First-principles data

1. InGaSSe, freestanding sheet, double layer, interlayer rotation 180°, Se at the S top site: PBEsol+D3 (remark: doubtful) ionization energy 5.80 eV
2. lead iodide, freestanding sheet, two monolayers in the same orientation, iodine above iodine: r2SCAN+D3(BJ) ionization energy 6.47 eV